We ran HSEsol on Au₂Sb (gold antimonide) (Fm-3m, cubic) and found that its theoretical bandgap is 0.00 eV.

We ran r²SCAN0 on SrSbBiO₆ (P312, trigonal) (-1.5% [11-20] uniaxial strain) and found that its theoretical bandgap is 4.38 eV.

When intermetallic Sc₂Mn₃Ir (R-3m, rhombohedral) is calculated with WC, the density of states N(E) averaged over approximately E_F ± 0.2 eV is 1.227 states/eV per atom, the degree of spin polarisation around E_F is 12.50 % and the maximum local spin moment is 0.246 Bohr magnetons.

When intermetallic TiNi₅ (Cmmm, orthorhombic) (-1% [001] uniaxial strain) is calculated with DFT-r2SCAN (remark: without LO-TO splitting), the top zone-centre optical mode is 284 cm⁻¹.

We ran PET-MAD-S 1.6 (machine-learned potential) on ordered Hg₀.₆Zn₀.₄Se (Imm2, orthorhombic) and found that its heat of formation is -0.49 eV atom⁻¹.

We ran BLYP on stannite CCdTS (I-42m, tetragonal) and found that its max. Γ phonon freq. (computed cell) is 295.1 cm⁻¹.

We ran MN15-L on K₃RbZnAs₂ (potassium rubidium zinc arsenide) (R3m, rhombohedral) and found that its CBM effective mass is 0.26 m0.

When HfPd5 (Cmmm) is calculated with DFT-HSE06, the heat of formation is -0.78 eV atom⁻¹.